Simulation summary

1. bare Al(111), F atom (bonded to Al of the surface) of adsorbed atomic F, coverage 0.91 per nm²: RPBE ΔSCF on r²SCAN+rVV10 geometries (remark: its lab check passed, but had no case like this) F 1s binding energy (referenced to the Fermi level, calibrated to one measured line) 683.83 eV
2. gaseous bis(hexafluoroacetylacetonato)palladium (Pd(hfac)2), F atom (bonded to C; one of 12 alike), free gas-phase molecule: HSE06 ΔSCF on r²SCAN+rVV10 geometries (remark: its lab check passed, but lacked some of these elements) fluorine 1s ionisation energy referred to the vacuum level and calibrated against one measured line 694.32 eV, F 1s XPS chemical shift referenced to the F atom bonded to H in the free HF molecule 0.01 eV
3. hydroxylated m-HfO₂(-111) with terminal and bridging OH coverages of 2.3 and 2.3 nm⁻², F atom (bonded to Si; one of 2 alike) of intact adsorbed SiF4, surface coverage 0.76 nm⁻²: PBEsol ΔSCF on r²SCAN+rVV10 geometries (remark: its lab check passed, but had no case like this) F 1s XPS binding energy referred to the vacuum level of the surface before adsorption and calibrated to a single measured peak 690.52 eV
4. amorphous InGaZnO₄ surface at a coverage of 6.9 OH per nm², F atom (bonded to Ga of the surface; accepting an H bond from O) of reacted HF (split into F (on Ga) and H (on O)), surface coverage 0.86 nm⁻²: r²SCAN ΔSCF on r²SCAN+rVV10 geometries (remark: its lab check passed, but had no case like this; one small patch, and a learned potential made the glass; the surface is metastable, as it has a lower form; other products may be lower) F 1s XPS binding energy referred to the vacuum level of the surface before adsorption and calibrated to a single measured peak 689.21 eV
5. hydrogen-passivated Si(111) surface with one H per outermost Si atom, F atom (in HF, which has no bond to the surface; bonded to H; donating an H bond to F) of reacted XeF2 (split into Xe (with no bond to the surface), F (on Si) and HF (with H from the slab, with no bond to the surface)), surface coverage 0.87 nm⁻²: PBEsol ΔSCF on r²SCAN+rVV10 geometries (remark: its lab check passed, but had no case like this; other products may be lower) F 1s XPS binding energy referred to the vacuum level of the surface before adsorption and calibrated to a single measured peak 691.11 eV
6. adsorbate-free Ru (0001) facet, F atom (bonded to C) of intact adsorbed CF, surface coverage 0.99 nm⁻²: PBEsol ΔSCF on r²SCAN+rVV10 geometries (remark: its lab check passed, but had no case like this) F 1s binding energy (referenced to the Fermi level, calibrated to one measured line) 685.47 eV
7. adsorbate-free Co (0001) facet, F atom (bonded to Mo; F-Mo 1.83 Å; one of 2 alike) of intact adsorbed MoF6, surface coverage 1.19 nm⁻²: PBEsol ΔSCF on r²SCAN+rVV10 geometries (remark: its lab check passed, but had no case like this; at best metastable, as a reacted form is lower; a charge-transfer final state, so the main line may lie higher) F 1s binding energy (referenced to the Fermi level, calibrated to one measured line) 683.88 eV
8. amorphous Si₃N₄ bearing 4.3 NH₂ groups and 4.3 NH groups per square nanometer, F atom (in F5Mo; bonded to Mo; F-Mo 1.88 Å; one of 4 alike) of reacted MoF6 (split into F5Mo (on N) and F (on Si)), surface coverage 0.86 nm⁻²: r²SCAN ΔSCF on r²SCAN+rVV10 geometries (remark: its lab check passed, but had no case like this; one small patch, and a learned potential made the glass; the surface is metastable, as it has a lower form; other products may be lower) F 1s XPS binding energy referred to the vacuum level of the surface before adsorption and calibrated to a single measured peak 688.78 eV
9. structurally distorted (100)-oriented cubic TaN with a bare surface, F atom (in C4F2; bonded to C; one of 2 alike) of reacted hexafluorobutadiene (split into C4F2 (on N and Ta) and 4 × F (on Ta)), surface coverage 0.65 nm⁻²: PBEsol ΔSCF on r²SCAN+rVV10 geometries (remark: its lab check passed, but had no case like this; the thin slab distorts; the surface is metastable, as it has a lower form; the slab is probably too thin, so it may be 0.4 eV off; other products may be lower) F 1s binding energy (referenced to the Fermi level, calibrated to one measured line) 686.46 eV
10. adsorbate-free Mo (110) facet, F atom (bonded to 3 Mo of the surface) of reacted SiF4 (split into F3Si (on Mo) and F (on Mo)), surface coverage 0.89 nm⁻²: RPBE ΔSCF on r²SCAN+rVV10 geometries (remark: its lab check passed, but had no case like this; other products may be lower) F 1s binding energy (referenced to the Fermi level, calibrated to one measured line) 684.60 eV
11. adsorbate-free W (110) facet, F atom (bonded to 3 W of the surface; one of 2 alike) of reacted NF3 (split into N (on W) and 3 × F (on W)), surface coverage 0.88 nm⁻²: RPBE ΔSCF on r²SCAN+rVV10 geometries (remark: its lab check passed, but had no case like this; other products may be lower) F 1s binding energy (referenced to the Fermi level, calibrated to one measured line) 684.98 eV
12. adsorbate-free Ir (111) facet, F atom (bonded to C; one of 6 alike) of intact adsorbed hexafluorobutadiene, surface coverage 0.98 nm⁻²: RPBE ΔSCF on r²SCAN+rVV10 geometries (remark: its lab check passed, but had no case like this) F 1s binding energy (referenced to the Fermi level, calibrated to one measured line) 685.23 eV
13. CoSi₂(111) without adsorbates, its outer trilayer consisting of one Co plane between two Si planes, F atom (in F5W; bonded to W, and to Si of the surface; one of 2 alike) of reacted WF6 (split into F5W (on Co and Si) and F (on Si)), surface coverage 0.91 nm⁻²: RPBE ΔSCF on r²SCAN+rVV10 geometries (remark: its lab check passed, but had no case like this; other products may be lower) F 1s binding energy (referenced to the Fermi level, calibrated to one measured line) 685.36 eV
14. fluorine-terminated (101) surface of α-cristobalite SiO₂ with 4.9 F atoms/nm², surface F atom (bonded to Si, and to Al of the adsorbate; 0.5 Å below the adsorbate-free surface's top heavy atom) beside intact adsorbed AlMe2Cl, surface coverage 0.61 nm⁻²: HSE06 ΔSCF on r²SCAN+rVV10 geometries (remark: its lab check passed, but had no case like this) F 1s XPS binding energy referred to the vacuum level of the surface before adsorption and calibrated to a single measured peak 694.13 eV
15. adsorbate-free Rh (111) facet, F atom (bonded to C; one of 2 alike) of intact adsorbed CF2, surface coverage 1.01 nm⁻²: RPBE ΔSCF on r²SCAN+rVV10 geometries (remark: its lab check passed, but had no case like this) F 1s binding energy (referenced to the Fermi level, calibrated to one measured line) 685.50 eV
16. gaseous difluoromethane (CH2F2), F atom (bonded to C; one of 2 alike), isolated molecule: r²SCAN ΔSCF on r²SCAN+rVV10 geometries fluorine 1s ionisation energy referred to the vacuum level and calibrated against one measured line 693.71 eV, F 1s XPS chemical shift referenced to the F atom bonded to H in the free HF molecule -0.60 eV, F 1s BE shift, initial-state part (reference: F bonded to H in gas-phase HF) 0.52 eV, F 1s BE shift due to final-state effects, referenced to F bound to H in HF vapor -1.12 eV
17. OH/4H-SiC(0001) (1 OH on every top-layer Si), F atom (bonded to B) of intact adsorbed BF3, surface coverage 1.02 nm⁻²: PBEsol ΔSCF on r²SCAN+rVV10 geometries (remark: its lab check passed, but had no case like this; an idealized termination) F 1s XPS binding energy referred to the vacuum level of the surface before adsorption and calibrated to a single measured peak 690.97 eV
18. amorphous Al2O3 on amorphous SiO2, added F atom (bonded to 2 Al at 1.74 to 1.80 Å with an angle of 105°; 1.1 Å into the amorphous Al2O3 from the interface) at an O vacancy with added F (charge -1; 1.1 Å into the amorphous Al2O3 from the interface) in a stack: HSE06 ΔSCF (remark: atoms' shifts narrowly missed their lab check; one small model of the interface; atoms move off their sites) F 1s photoelectron binding energy Eb (from the a-Al₂O₃ valence-band top, scale anchored to one experimental line) 682.92 eV
19. amorphous Al2O3 with 7.2 F per nm², F atom (bonded to C; one of 2 alike) of intact adsorbed CHF3, coverage 0.90 per nm²: HSE06 ΔSCF on r²SCAN+rVV10 geometries (remark: its lab check passed, but had no case like this; one small patch, and a learned potential made the glass; the surface is metastable, as it has a lower form) F 1s XPS binding energy referred to the vacuum level of the surface before adsorption and calibrated to a single measured peak 695.31 eV
20. adsorbate-free Cu (111) facet, F atom (bonded to Mo, and to Cu of the surface; one of 3 alike) of intact adsorbed MoF6, surface coverage 1.14 nm⁻²: RPBE ΔSCF on r²SCAN+rVV10 geometries (remark: its lab check passed, but had no case like this) F 1s binding energy (referenced to the Fermi level, calibrated to one measured line) 683.66 eV
21. gaseous zirconium tetrafluoride (ZrF4), F atom (bonded to Zr; one of 4 alike), free gas-phase molecule: HSE06 ΔSCF on r²SCAN+rVV10 geometries (remark: its lab check passed, but lacked some of these elements) fluorine 1s ionisation energy referred to the vacuum level and calibrated against one measured line 692.43 eV, F 1s XPS chemical shift referenced to the F atom bonded to H in the free HF molecule -1.88 eV
22. bare NiSi(010), in the setting Pnma, whose b is the shortest axis, F atom (in F3S; bonded to S; one of 3 alike) of reacted SF6 (split into F3S (on Ni) and 3 × F (on Si)), coverage 0.89 per nm²: r²SCAN ΔSCF on r²SCAN+rVV10 geometries (remark: its lab check passed, but had no case like this; the thin slab distorts; the surface is metastable, as it has a lower form; other products may be lower) F 1s binding energy (referenced to the Fermi level, calibrated to one measured line) 686.48 eV
23. surface-hydroxylated anatase TiO₂(001) (4.7 OH_t/nm²), F atom (in F5Mo; bonded to Mo, and to Ti of the surface; F-Mo 1.99 Å, F-surface Ti 2.12 Å) of reacted MoF6 (split into F5MoO (with O from the slab, on Ti) and F (on Ti)), surface coverage 0.78 nm⁻²: HSE06 ΔSCF on r²SCAN+rVV10 geometries (remark: its lab check passed, but had no case like this; the real surface's full reconstruction is left out; other products may be lower) F 1s XPS binding energy referred to the vacuum level of the surface before adsorption and calibrated to a single measured peak 691.68 eV
24. clean MgO(100), F atom (bonded to W; one of 2 alike) of intact adsorbed WF6, surface coverage 0.71 nm⁻²: r²SCAN ΔSCF on r²SCAN+rVV10 geometries (remark: its lab check passed, but had no case like this; a bond of the surface opens; less sure, as electrons probably drifted into a level that the hole pulls down) F 1s XPS binding energy referred to the vacuum level of the surface before adsorption and calibrated to a single measured peak 689.73 eV